DFT results

IrPtPd₂Ge₄ (No. 6) by LAK (remark: doubtful: it includes the strain energy of another functional's geometry) -> energy relative to the composition-weighted average of IrPdGe₂ and PtPdGe₂ in their Pmn21 forms -0.523 meV atom⁻¹